[HSE06] rhombohedral Ag₈InGa₇O₁₆ (#166): magnetic moment = 0.0 μB/atom
[r²SCAN] monoclinic SrRh₃Sb₂ (#12): magnetic moment = 0.0 μB/atom
[r2SCAN+rVV10] triclinic Ga₂Se₅ (#2): magnetic moment = 0.0 μB/atom
[r²SCAN] hexagonal ScMnSi (#189): magnetic moment = 0.0 μB/atom
[r²SCAN] triclinic Y₁₇FeZr₆O₃₆ (#1): magnetic moment = 0.0 μB/atom
[rev-vdW-DF2] rhombohedral Lu₂Se₂S (#166): magnetic moment = 0.0 μB/atom
[r²SCAN] OsBe15Sn16As32 (P-4): magnetic moment = 0.0 μB/atom
[r2SCAN+rVV10] ZrRhP (Pnma): magnetic moment = 0.0 μB/atom
[r2SCAN+rVV10] monoclinic AgZnB₄C₁₆N₁₆ (#12) (remark: the magnetic order is undecided): magnetic moment = 0.0 μB/atom
[r2SCAN+rVV10] tetragonal Mo₂N (#141): magnetic moment = 0.0 μB/atom
[r2SCAN+rVV10] orthorhombic RuC₄O₄ (#72): magnetic moment = 0.0 μB/atom
[r2SCAN+rVV10] Sr2PdO3 (Immm): magnetic moment = 0.0 μB/atom
[r²SCAN] tetragonal ScPd₅Se (#123): magnetic moment = 0.0 μB/atom
[PBE0] trigonal K₈Li₈Pb₇TiF₄₈ (#149): magnetic moment = 0.0 μB/atom
[r²SCAN] tetragonal CuBe₂InS₄ (#121): magnetic moment = 0.0 μB/atom
[optB86b-vdW] trigonal La₄Rh₂Br₃ (#164): magnetic moment = 0.0 μB/atom
[r2SCANh] tetragonal SrEuMnO₄ (#107) (remark: the magnetic order is undecided): magnetic moment = 0.4 μB/atom
[PBEsol] tetragonal Ba₁₆Hf₇WO₃₂ (#123): magnetic moment = 0.0 μB/atom
[r²SCAN] rhombohedral Ag₆Au₇ (#166): magnetic moment = 0.0 μB/atom
[r2SCAN+rVV10] monoclinic LaY₇O₁₂ (#15): magnetic moment = 0.0 μB/atom
[r²SCAN] monoclinic Ru₅Ir₇ (#8): magnetic moment = 0.0 μB/atom
[r2SCAN+rVV10] YAg4Cd8 (I4/mmm): magnetic moment = 0.0 μB/atom
[HSE06] Tl2TiGe3O9 (P63/m): magnetic moment = 0.0 μB/atom
[r²SCAN] cubic CaZrO3 (Pm-3m): magnetic moment = 0.0 μB/atom
[r²SCAN] orthorhombic La₃ZnO₆ (#36): magnetic moment = 0.1 μB/atom
[HSE06+D3] monoclinic Ag₂HgSiTeS₃ (#8): magnetic moment = 0.0 μB/atom
[HSE06] rhombohedral Ba₃Lu₄O₉ (#146): magnetic moment = 0.0 μB/atom
[HSE06] monoclinic TiNb₂O₇ (#8): magnetic moment = 0.0 μB/atom
[r²SCAN] monoclinic La₃ScO₆ (#14): magnetic moment = 0.0 μB/atom
[r²SCAN] Sr2RhZn (Pnma): magnetic moment = 0.0 μB/atom
[r²SCAN] Tb4Zn5Ge6 (Cmc21) (remark: 4f moments left out): magnetic moment = 0.0 μB/atom
[HSEsol] rhombohedral ScInSe₂ (#166): magnetic moment = 0.0 μB/atom